DFT results

amorphous InGaZnO4, O atom (bonded to 1 In, 1 Ga and 2 Zn; 3.07 Å from the defect) at an O vacancy (charge +2; the missing O was bonded to 1 In, 2 Ga and 1 Zn; nearest metals Ga at 2.3 Å, In at 2.4 Å, Ga at 2.5 Å, Ga at 2.8 Å and Zn at 2.9 Å) by HSE06 on r2SCAN geometries (remark: such values missed their lab check; a learned potential made the glass) → ¹⁷O quadrupole coupling constant (C_Q) 3.21 MHz